Calculated properties

compound & system & method & C 1s XPS peak shift in binding energy, referenced to C with 4 bonded H neighbours in CH4 vapour [eV] \\
\hline
gaseous octafluorocyclobutane (C4F8) & C atom (bonded to 2 F and 2 C; one of 4 alike), isolated-molecule calculation & all-electron r²SCAN ΔSCF on r²SCAN+rVV10 geometries & 6.11 \\